DFT results

When FeW₃B₈ (space group P3m1) is calculated with SevenNet-l3i5 (machine-learned potential), the incompressibility is 325 GPa.